Calculations on stannite-type CdCu2SiTe4 with hybrid DFT (HSE06) yield a lattice thermal conductivity along the most conductive direction at 300 K from the Boltzmann transport equation with HSE06 of 4.97 W m⁻¹ K⁻¹ and a ΔκL/κL from natural to isotopically pure composition (HSE06, 300 K) of 1.7 %.
With hybrid DFT (HSE06), we obtain for AgHg2InTe4 (I-42m) (temperature: 300) a lattice thermal conductivity along the most conductive direction at 300 K from the Boltzmann transport equation with HSE06 of 1.35 W m⁻¹ K⁻¹, an average isotopically pure lattice thermal conductivity at 300 K (BTE, HSE06) of 1.32 W m⁻¹ K⁻¹, a fractional four-phonon scattering rate Γ4/Γ_tot of heat-carrying phonons at 300 K from the HSE06 Boltzmann transport equation (BTE) of 34.0 %, a phonon mean-free-path at a normalised accumulated thermal conductivity of 0.5 at 300 K (Peierls–Boltzmann equation, HSE06) of 85.8 nm, an a-axis lattice thermal conductivity at 300 K (BTE, HSE06) of 1.35 W m⁻¹ K⁻¹ and a lattice contribution to the thermal conductivity along b at 300 K (Boltzmann transport, HSE06 hybrid functional) of 1.35 W m⁻¹ K⁻¹.